Calculated properties

Within rev-vdW-DF2, the reaction RhCl(CO)2* + O* → RhCl(CO)* + CO2* on Rh(111) precovered with 9.9 O per nm² (simulation cell of 1.01 nm² in the surface plane) (remark: the layer rearranges into a higher form than its reference, and a lower one may exist; the search may have missed a lower arrangement of the layer; the barrier may be too low, as DFT didn't follow the whole path; DFT didn't follow the whole path) is found to have a Rh-C bond length in the transition state (breaking bond) of 1.95 Å, a C-O bond length in the transition state (forming bond) of 1.68 Å, an absolute value of the transition-state imaginary frequency, frozen slab of 428 cm-1, a net atomic Bader charges summed over the adsorbate in the transition state of -0.36 e and an E_ZPE(TS) − E_ZPE(IS) of -0.05 eV.